Sc2Au3Ag (No. 99) | HSEsol | calculated bandgap 0.00 eV
WTi2Si2C5 (No. 160) | BEEF-vdW (remark: doubtful: the average over energy may be far from the value at the Fermi level itself, and can even change the other way) | average DOS within approximately ±0.4 eV of the Fermi level 0.286 states/eV per atom
AgAlSiSe4 (No. 82) | r²SCAN+D3(BJ) | conduction-band effective mass 0.23 m0
ZrVRh6 (No. 123), neutral zirconium vacancy, 32 atoms per supercell | r2SCAN | average nearest-neighbor outward relaxation at the defect site -0.057 Å | largest displacement of a host atom 0.121 Å
Ta7Mo (I4/mmm), (100) surface, 9.2 Å film | r2SCAN | average nearest-neighbor distance 2.731 Å | geometric slab thickness excluding atomic radii 6.959 Å | closest atom–atom distance 2.700 Å
Y2TiMnGa2B (No. 8) | PBEsol | bulk modulus B 96 GPa
CrAl4(101) surface (No. 87), 12.1 Å thick film | HISS | average DOS within approximately ±0.2 eV of the Fermi level 0.346 states/eV per atom | electron spin polarization in an energy window around EF -7.20 % | maximum spin magnetic moment on a single atom 3.658 μB
CrPO5, two-dimensional structure | r2SCAN | maximum spin magnetic moment on a single atom 0.872 μB
MgHN (No. 40) | r2SCAN | lattice parameter a 5.532 Å | cell parameter along the b axis 4.571 Å | cell parameter along the c axis 4.532 Å
Hg2Zn2SeTe3 (No. 115), tellurium-site chlorine (next to 2 Hg and 2 Zn), site fraction 1/12 | r²SCAN+D4+SOC (remark: doubtful: it includes the strain energy of another functional's geometry) | substitution energy E_sub 0.05 eV
La2AsSb (No. 194), neutral antimony vacancy, 32 atoms per supercell | r²SCAN+D3(BJ)-ATM | average DOS within approximately ±0.4 eV of the Fermi level 0.370 states/eV per atom
In2GaAlTe4 (No. 5) | PET-OMat-S (machine-learned potential) (remark: without LO-TO splitting) | highest Γ-point phonon frequency 304 1/cm
Na3BrI2(110) surface (No. 139), 15.7 Å thick film | r2SCAN | ionization energy 6.30 eV
WHg2TlF6 (No. 71), fluorine-site oxygen (site 1 of 2), site fraction 1/18 | HISS | average DOS within approximately ±0.4 eV of the Fermi level 0.189 states/eV per atom
ZrCl, neutral Zr vacancy in a sheet, 36-atom cell, Zr-rich | PBEsol | E_form 2.96 eV
Y8Sb3PTe4 (No. 166) | LDA | average DOS within approximately ±0.4 eV of the Fermi level 0.407 states/eV per atom